* chalcopyrite ZnGeP2 (space group I-42d), (110) surface, 3.9 Å film: HSE03 ionization potential 6.1 eV